Calculated properties

Ti10Sb7 (space group P-31m, trigonal) was studied in r2SCAN, where its titanium 3d density of states at the Fermi energy per eV per titanium atom equals 1.05, its antimony 5s density of states at the Fermi energy per eV per antimony atom equals 0.008 and its antimony 5p density of states at the Fermi energy per eV per antimony atom equals 0.081.
YMg7 (space group Fm-3m, cubic) was studied in r2SCAN, where its yttrium 4d density of states at the Fermi energy per eV per yttrium atom equals 1.60.
Within r2SCAN, Fe3GaSn2 (space group P6/mmm) is found to have an iron 3d density of states at the Fermi energy per eV per iron atom of 0.45, a gallium 4s density of states at the Fermi energy per eV per gallium atom of 0.003, a gallium 4p density of states at the Fermi energy per eV per gallium atom of 0.18, a tin 5s density of states at the Fermi energy per eV per tin atom of 0.015 and a tin 5p density of states at the Fermi energy per eV per tin atom of 0.11.
AcMg2Au (space group Cmcm, orthorhombic) was studied in r2SCAN, where its actinium 6d density of states at the Fermi energy per eV per actinium atom equals 1.24, its actinium 5f density of states at the Fermi energy per eV per actinium atom equals 0.19 and its gold 5d density of states at the Fermi energy per eV per gold atom equals 0.044.
Within r2SCAN, Ba2Pd3Ga4Sn (space group P-4m2, tetragonal) is found to have a barium 5d density of states at the Fermi energy per eV per barium atom of 0.60, a palladium 4d density of states at the Fermi energy per eV per palladium atom of 0.24, a gallium 4s density of states at the Fermi energy per eV per gallium atom of 0.054, a gallium 4p density of states at the Fermi energy per eV per gallium atom of 0.68, a tin 5s density of states at the Fermi energy per eV per tin atom of 0.057 and a tin 5p density of states at the Fermi energy per eV per tin atom of 0.21.
YPd2Ga4 (space group Pnma) was studied in r2SCAN, where its yttrium 4d density of states at the Fermi energy per eV per yttrium atom equals 0.51, its palladium 4d density of states at the Fermi energy per eV per palladium atom equals 0.17, its gallium 4s density of states at the Fermi energy per eV per gallium atom equals 0.067 and its gallium 4p density of states at the Fermi energy per eV per gallium atom equals 0.28.
Within r2SCAN, ZrAu6In (space group C2/m, monoclinic) is found to have a zirconium 4d density of states at the Fermi energy per eV per zirconium atom of 0.60, a gold 5d density of states at the Fermi energy per eV per gold atom of 0.055, an indium 5s density of states at the Fermi energy per eV per indium atom of 0.083 and an indium 5p density of states at the Fermi energy per eV per indium atom of 0.28.
Ba2Ag4Zn3In (space group P-4m2, tetragonal) was studied in r2SCAN, where its barium 5d density of states at the Fermi energy per eV per barium atom equals 0.69, its silver 4d density of states at the Fermi energy per eV per silver atom equals 0.034, its zinc 3d density of states at the Fermi energy per eV per zinc atom equals 0.004, its indium 5s density of states at the Fermi energy per eV per indium atom equals 0.036 and its indium 5p density of states at the Fermi energy per eV per indium atom equals 0.97.
Within r2SCAN, Co2NiZnC (space group P4/mmm, tetragonal) is found to have a cobalt 3d density of states at the Fermi energy per eV per cobalt atom of 0.31, a nickel 3d density of states at the Fermi energy per eV per nickel atom of 0.10, a zinc 3d density of states at the Fermi energy per eV per zinc atom of 0.002 and a carbon 2p density of states at the Fermi energy per eV per carbon atom of 0.045.
Within r2SCAN, V3W3B4 (space group Amm2, orthorhombic) is found to have a vanadium 3d density of states at the Fermi energy per eV per vanadium atom of 0.98, a tungsten 5d density of states at the Fermi energy per eV per tungsten atom of 0.40 and a boron 2p density of states at the Fermi energy per eV per boron atom of 0.087.
Within r2SCAN, Cr5MnSi2 (space group P-4m2, tetragonal) is found to have a chromium 3d density of states at the Fermi energy per eV per chromium atom of 0.74, a manganese 3d density of states at the Fermi energy per eV per manganese atom of 0.82 and a silicon 3p density of states at the Fermi energy per eV per silicon atom of 0.11.
Within r2SCAN, MnFe3Ga (space group P21/m) is found to have a manganese 3d density of states at the Fermi energy per eV per manganese atom of 0.47, an iron 3d density of states at the Fermi energy per eV per iron atom of 0.53, a gallium 4s density of states at the Fermi energy per eV per gallium atom of 0.050 and a gallium 4p density of states at the Fermi energy per eV per gallium atom of 0.25.